MnFe2NiB2 [Fmm2] (+3.6% shear strain between [100] and [010]) was studied in PBEsol, where its magnetization M equals 0.91 μB/atom.
Nb2VN3 [#71] was studied in BLYP, where its magnetization M equals 0.25 μB/atom.